SrCaO₂ (112̄0) surface (No. 187), thickness t = 8.5 Å by r2SCAN+rVV10 => IP 2.48 eV
Fe2P-type barium iodide, point defect Se_{I} (4-fold site), with 16.7% selenium by PBE => M_tot per cell 1 Bohr magnetons
GeSb2Se2Te2, neutral Ge vacancy in a sheet, 28-atom cell by rVV10 => distance between the outermost atomic planes 10.96 angstrom, average nearest-neighbor outward relaxation at the defect site -0.115 angstrom, maximum host-atom displacement 1.027 angstrom
BiSbSeTe₂ (No. 160), 2D slab, 3-layer stack by HSE06@PBE (remark: doubtful) => electron affinity (EA) 4.53 eV
Heusler MnCo₂Si (No. 225), neutral point defect Va_{Co}, simulation box of 32 atoms by LDA => electronic DOS in a window of about ±0.4 eV centered on the Fermi energy 0.510 states/eV per atom, spin polarization near the Fermi level 38.04 %, M_tot per cell 37 Bohr magnetons, highest spin moment of any atom 2.888 Bohr magnetons
cristobalite-type germanium dioxide (001) surface (No. 92), thickness t = 5.5 Å by revPBE (remark: doubtful: it includes the strain energy of another functional's geometry) => γ_surf 1.32 J m⁻²
Sr₂CaO₃ (No. 164), biaxially strained by -2.4% in the (0001) plane ({111} in cubic notation) by PBE+D3 => computed largest E_g near the Fermi energy 3.338 eV, computed occupied-unoccupied gap 3.338 eV
Ta₂AsP (No. 44) by PBE => formation enthalpy -0.73 eV/atom
TiIrSi₂ (010) surface (No. 26), thickness t = 9.3 Å by PBEsol => work function 4.81 eV
Ca₃Sr (No. 221), neutral point defect Va_{Sr}, Sr-rich environment, 32 atoms per supercell by PBEsol => E_f 1.28 eV
B1 indium nitride (110) surface, thickness t = 21.4 Å by PBEsol => work function 4.50 eV
GeSi5 (P3m1), neutral Si vacancy (site 4 of 5), 24-atom cell, Ge-rich by PBEsol => E_f 3.14 eV
BaSrHfTiO6 (Pmm2) by PBE (remark: doubtful) => harmonic mean of the directional hole effective masses 1.236 m_0
MoB (I41/amd), (110) surface, 6.6 Å film by LDA => work function 5.21 eV
rock-salt lead selenide (No. 225), point defect Te_{Se}, substitution level 1/16 by PBE => lattice parameter a 6.242 angstrom, average nearest-neighbor distance at the 6-coordinate dopant site 3.198 angstrom, relative variation of the volume per atom 1.137 %
LuSc₂F₉ (No. 65), neutral point defect Luᵢ, simulation box of 24 atoms by PBEsol => M_tot per cell 1 Bohr magnetons, highest spin moment of any atom 0.137 Bohr magnetons